DFT results

Within WC, the (001) facet of monoclinic ZnSeO4 (space group P2/c) (film thickness 7.2 Å) (remark: doubtful: the cells may differ in a second way, such as a distortion that only some of them made, so their differences needn't come from the stated change) is found to have an electron affinity of 6.01 eV.

Neutral H_i in tetragonal FeN (space group I-4m2) (+2.4% biaxial (001) strain, 32-atom supercell, Fe-rich conditions) was studied in PET-OMat-S (machine-learned potential), where its defect formation energy equals 0.86 eV.

The (11-20) facet of rhombohedral Al2O3 (space group R-3) (film thickness 7.2 Å) was studied in PBEsol, where its ionization energy equals 7.29 eV.

The (010) facet of monoclinic Co2AgCu (space group Cm) (film thickness 3.9 Å) was studied in vdW-DF-cx, where its average DOS within approximately ±0.2 eV of the Fermi level equals 1.072 states/eV per atom, its spin polarization around the Fermi energy equals -72.64 % and its largest local magnetic moment (spin contribution) equals 1.875 μB.

monoclinic Na8Tl2Cl3F5Br2 (space group Pm) was studied in PBEsol, where its volume equals 20.0 Å³ per atom.

Within PBEsol, the (010) facet of orthorhombic TiPtSi (space group Pnma) (film thickness 3.8 Å) is found to have a mean nearest-neighbour distance of 2.501 Å, a z_max − z_min of the slab's atomic positions of 2.443 Å and a shortest interatomic distance of 2.471 Å.

Within vdW-DF-cx, the (110) facet of tetragonal Ti2ZrCN2 (space group I4mm) (film thickness 8.7 Å) is found to have a work function Φ of 3.04 eV.

monoclinic W2MoS3Se3 (space group Cm) was studied in rev-vdW-DF2, where its volume equals 19.6 Å³ per atom.

The (11-20) facet of rhombohedral In2SbBi (space group R3m) (film thickness 9.5 Å) was studied in HSE06, where its computed min. direct gap equals 0.825 eV.

A 2D sheet of ordered InSe0.5Te0.5 was studied in HSE06 (remark: doubtful), where its electron affinity equals 4.01 eV.

Within GFN1-xTB (tight binding), a neutral C vacancy in Si7C (space group P-43m) (32-atom cell) is found to have an average DOS within approximately ±0.4 eV of the Fermi level of 0.436 states/eV per atom.

The (001) surface of NaH (space group Fm-3m) (16.8 Å film) was studied in PBEsol, where its surface energy γ equals 0.24 J m⁻².

A 2D sheet of monoclinic TaWSe4 (space group Cm) (thickness of 2 layers) was studied in PBEsol, where its work function Φ equals 5.40 eV.

Neutral O_i in orthorhombic ordered Hf0.75Zr0.25O2 (space group Pmm2) (24-atom supercell, elemental reference states) was studied in LAK (remark: doubtful: it includes the strain energy of another functional's geometry), where its defect formation energy equals 2.58 eV.

A sheet of VOCl (space group Pmmn) (1 layer) was studied in PBE+U, where its magnetization M equals 0.67 Bohr magnetons per atom.

The (100) surface of SnSiO4 (space group I-4) (8.0 Å film) was studied in PBEsol, where its ionization energy equals 8.43 eV.

Within PBEsol, orthorhombic As2O5 (space group Fdd2) is found to have a unit-cell parameter a of 8.635 Å, a unit-cell edge length b of 17.82 Å and a lattice constant c of 5.698 Å.

Within PET-OMat-S (machine-learned potential), tetragonal MnFe3Ni2 (space group P4/mmm) is found to have a formation energy from the elements of -0.01 eV/atom.

Within r2SCAN+D4, a 2D sheet of alpha-HgI2 (1-layer slab) is found to have an electron affinity of 4.19 eV.

A 2D sheet of rhombohedral CdCl2 (space group R-3m) (thickness of 3 layers) was studied in PBE+D3(BJ), where its ionization energy equals 7.96 eV.

Within PBEsol, L12 ScAl3 is found to have a volume of 16.9 Å³ per atom.

Within r2SCAN, the (11-20) surface of Cd2HgZn2S5 (space group R3m) (8.0 Å film) is found to have a computed min. direct gap of 2.010 eV.

Mn_Si (site 1 of 3) in trigonal Ge4Si3C (space group P3m1) (16.7% Mn doping) was studied in PBEsol, where its unit-cell parameter a equals 3.654 Å, its lattice constant c equals 12.92 Å, its average distance from the dopant site to its 4 nearest neighbors equals 2.454 Å and its relative change in mean atomic volume equals -1.251 %.

The (110) facet of rock-salt TiN (film thickness 9.0 Å) was studied in WC (remark: doubtful: it includes the strain energy of another functional's geometry), where its surface energy γ equals 2.90 J m⁻².